Crystal	Case	Method	Remark	Quadrupole coupling C_Q of ¹⁷O [MHz]
InGaZnO$_{4}$ quenched into the amorphous state at 270 K ps⁻¹	O atom (bonded to 1 In, 1 Ga and 1 Zn at 1.83 to 2.07 Å) (the higher in coupling of 2 such), pristine, quenched model 1	LAK on r²SCAN geometries	such values missed their lab check; a learned potential made the glass; the sign means little, as η is near 1	4.40